Calculated properties

GGA-PBEsol predicts that a (114)-oriented Ga₄CuSc surface (I4/mmm) has a surface energy σ of 1.10 J/m2.

r2SCAN+rVV10 predicts that InAlS2 (I4/mcm) has a calculated energy band gap of 0.07 eV.

r²SCAN predicts that Ga₂SrAs₂ (P6₃/mmc) has a B0 of 58 GPa.

r²SCAN gives La₅Ca (P3̄m1) an enthalpy of formation of 0.01 eV/atom.